First-principles data

* La-Cu-Ag-Sn compound LaCuAgSn2 (I-4m2, no. 119): DFT (r2SCAN) calculated band gap with spin-orbit coupling 0.00 eV
* yttrium silver telluride (Y4AgTe3) (Cmmm, no. 65): r²SCAN+rVV10 interband ε2 (0.5 eV) 34, interband ε2 (0.75 eV) 30, interband ε2 (1 eV) 21, interband ε2 (1.25 eV) 14, interband ε2 (1.5 eV) 11, interband ε2 (2 eV) 7.7
* Ni2Ti3V(PO4)6 (P1, no. 1): r²SCAN+U electrons per atom (filled shells, Ni 3d) 8.2, band centre from the valence band top (filled shells, Ni 3d) -5.47 eV, electrons per atom (filled shells, Ti 3d) 2.0, band centre from the valence band top (filled shells, Ti 3d) -5.75 eV, electrons per atom (filled shells, V 3d) 3.0, band centre from the valence band top (filled shells, V 3d) -3.22 eV
* HoErCF2 (P3m1, no. 156): hybrid DFT (HSE06) (remark: 4f levels left out) calculated least direct gap 2.16 eV
* Cs6Po2Se (Immm, no. 71): r²SCAN+rVV10 electron density of states mass 0.31 m_e, effective density of conduction states at 300 K 4.3e+18 per cm³, distance to the next conduction band 0.73 eV, hole mass 4.1 m_e, hole density of states mass 8.0 m_e, effective density of valence states at 300 K 5.7e+20 per cm³
* Cs4TlI5 (I4): r²SCAN+rVV10 volume 53 Å³/atom
* Rb2O2H2SeCl4 (Cmc2_1, no. 36): DFT (r2SCAN) shear modulus 8.3 GPa, Young's modulus 21.0 GPa, Poisson ratio 0.27, density 2.94 g/cm³, hydrostatic bulk modulus 15.3 GPa, universal anisotropy index 0.32
* Sc4MgCu (P4/mmm): DFT (r2SCAN) magnetisation 0.22 T, spin polarisation at Fermi level -8 %
* Na2AlF6 (P21/c): DFT (r2SCAN) calculated band gap 0.0 eV
* Sc-Hf-Pt compound ScHfPt (Pnma, no. 62): DFT (r2SCAN) mean Bader charge (Sc) 1.55 e, mean Bader charge (Hf) 1.48 e, mean Bader charge (Pt) -3.03 e
* cesium potassium indium chloride (Cs2KInCl6) (Fm-3m, no. 225): r²SCAN+rVV10 bulk over shear modulus 2.20, longitudinal sound speed 3.32 km/s, transverse sound speed 1.77 km/s, mean sound speed 1.98 km/s, Debye temperature 185 K, minimum lattice thermal conductivity 0.38 W/(m K)
* Sr3Pt8Sn (R3m): DFT (r2SCAN) field gradient Vzz (Sn) -6.43 ×10²¹ V/m², field gradient's asymmetry (Sn) 0.00